formula & case & method & remark & result \\
\hline
the aqueous oxidation of the Si-Si bond of SiF3-SiH2OH (a cluster model of silicon) by H2O2 & 3 further explicit waters, etchant at 1 mol/L, multistep oxidation & r2SCAN-D4/SMD//B3LYP-D4 & this method missed its lab check & Gibbs energy of the reactant complex relative to the separated reactants (25 °C) 15.3 kJ/mol; Gibbs energy of the first transition state relative to the separated reactants (Si-O forms, 25 °C) 23.6 kJ/mol; Gibbs energy of the first intermediate relative to the separated reactants (adduct, 25 °C) 19.0 kJ/mol; Gibbs energy of the second intermediate relative to the separated reactants (adduct, 25 °C) 10.7 kJ/mol; Gibbs energy of the third transition state relative to the separated reactants (2 Si-O bonds form, Si-Si breaks, O-O breaks and H transfer, 25 °C) -3.3 kJ/mol; Gibbs energy of the product complex relative to the separated reactants (25 °C) -566.9 kJ/mol \\
the aqueous cleavage of the Si-N bond of Si(OSiH3)2(NH2)-NHSiH3 (a cluster model of silicon oxynitride) by HF2⁻ with NH4⁺ & 3 further explicit waters, etchant at 1 mol/L, its parts already together, associative path & ωB97M-V/SMD//B3LYP-D4 & this method missed its lab check & Gibbs energy of the reactant complex relative to the separated reactants (25 °C) 27.7 kJ/mol; Gibbs energy of the first transition state relative to the separated reactants (Si-F forms, 25 °C) 28.9 kJ/mol; Gibbs energy of the first intermediate relative to the separated reactants (adduct, 25 °C) -25.0 kJ/mol; Gibbs energy of the second transition state relative to the separated reactants (Si-F forms, 25 °C) 6.9 kJ/mol; Gibbs energy of the second intermediate relative to the separated reactants (adduct, 25 °C) -25.3 kJ/mol; Gibbs energy of the third transition state relative to the separated reactants (H transfer, 25 °C) -20.5 kJ/mol \\
H3PO4 etching step in water breaking the Si-O bond of SiF-O at a corner of the otherwise H-capped prism Si6O9, on the edge between its two triangles, a cluster model of SiO2 & plus 3 explicit H2O, etchant conc. 1 M, proceeding associatively & LC-ωPBE-D3(BJ)/SMD//B3LYP-D4 & this method missed its lab check & Gibbs energy of the reactant complex relative to the separated reactants (25 °C) 27.9 kJ/mol; Gibbs energy of the first transition state relative to the separated reactants (Si-O forms, 25 °C) 47.2 kJ/mol; Gibbs energy of the first intermediate relative to the separated reactants (adduct, 25 °C) 33.3 kJ/mol; Gibbs energy of the second transition state relative to the separated reactants (Si-O forms and H transfer, 25 °C) 44.5 kJ/mol; Gibbs energy of the second intermediate relative to the separated reactants (adduct, 25 °C) 40.8 kJ/mol; Gibbs energy of the third intermediate relative to the separated reactants (adduct, 25 °C) 58.1 kJ/mol \\
H2F3⁻-induced splitting of Si(CH3)(NH2)2-NHSiH3 (SiCN model cluster) at its Si–N bond under aqueous conditions & plus 3 explicit H2O, etchant conc. 1 M, proceeding associatively & ωB97M-V/C-PCM//B3LYP-D4 & this method missed its lab check & Gibbs energy of the reactant complex relative to the separated reactants (25 °C) 9.7 kJ/mol; Gibbs energy of the first transition state relative to the separated reactants (Si-F forms, 25 °C) 34.8 kJ/mol; Gibbs energy of the first intermediate relative to the separated reactants (adduct, 25 °C) -20.1 kJ/mol; Gibbs energy of the second transition state relative to the separated reactants (2 H transfers, 25 °C) -4.4 kJ/mol; Gibbs energy of the second intermediate relative to the separated reactants (adduct, 25 °C) -22.8 kJ/mol; Gibbs energy of the third transition state relative to the separated reactants (Si-F forms, 25 °C) 17.8 kJ/mol \\
aqueous oxidation of the Ge-Ge bond of GeH-Ge at a corner of a ten-atom cage cut from germanium and capped with H, as on a (111) face (a cluster model of germanium) by HO2⁻ & microsolvated by 3 additional H2O, c(etchant) = 1 mol/L, oxidation in multiple steps & ωB97M-V/SMD//B3LYP-D4 & this method missed its lab check & Gibbs energy of the reactant complex relative to the separated reactants (25 °C) 16.5 kJ/mol; Gibbs energy of the intermediate relative to the separated reactants (with the bond whole, 25 °C) 103.2 kJ/mol; Gibbs energy of the second transition state relative to the separated reactants (Ge-O forms, Ge-Ge breaks, O-O breaks and H transfer, 25 °C) 117.7 kJ/mol; Gibbs energy of the product complex relative to the separated reactants (25 °C) -294.3 kJ/mol \\
hydrolytic Si–F bond cleavage by aqueous acid (H3O⁺) in the Si(SiH3)3–F cluster model of halogen-etched Si & 2 additional explicit water molecules, 1 M etchant, direct pathway without adduct formation & r2SCAN-D4/SMD//B3LYP-D4 & this method missed its lab check; probably too high, as the hydronium must stay beside the bond & Gibbs energy of the reactant complex relative to the separated reactants (25 °C) 32.6 kJ/mol; Gibbs energy of the transition state relative to the separated reactants (Si-O forms, Si-F breaks and H transfer, 25 °C) 81.8 kJ/mol; Gibbs energy of the product complex relative to the separated reactants (25 °C) 62.8 kJ/mol \\
the aqueous cleavage of the Si-O bond of Si(OH)2-O in the ring Si(OH)2O(SiH2O)4 (a cluster model of SiO2) by F⁻ with NH4⁺ & 3 further explicit waters, etchant at 1 mol/L, its parts already together, associative path & ωB97M-V/SMD//B3LYP-D4 & this method missed its lab check & Gibbs energy of the reactant complex relative to the separated reactants (25 °C) 3.8 kJ/mol; Gibbs energy of the first transition state relative to the separated reactants (Si-F forms, 25 °C) 32.8 kJ/mol; Gibbs energy of the intermediate relative to the separated reactants (adduct, 25 °C) 13.5 kJ/mol; Gibbs energy of the second transition state relative to the separated reactants (Si-O breaks, 25 °C) 54.6 kJ/mol; Gibbs energy of the product complex relative to the separated reactants (25 °C) 26.9 kJ/mol \\
the aqueous cleavage of the Si-N bond of Si(OH)3-NHSiH3 (a cluster model of silicon nitride) by water & 4 further explicit waters, in pure water, associative path & PBE0-D3(BJ)/SMD//B3LYP-D4 & this method missed its lab check & Gibbs energy of the reactant complex relative to the separated reactants (25 °C) 10.8 kJ/mol; Gibbs energy of the first transition state relative to the separated reactants (Si-O forms, 25 °C) 76.7 kJ/mol; Gibbs energy of the first intermediate relative to the separated reactants (adduct, 25 °C) 72.9 kJ/mol; Gibbs energy of the second intermediate relative to the separated reactants (adduct, 25 °C) 79.9 kJ/mol; Gibbs energy of the third intermediate relative to the separated reactants (adduct, 25 °C) 30.1 kJ/mol; Gibbs energy of the fourth transition state relative to the separated reactants (Si-N breaks, 25 °C) 32.4 kJ/mol \\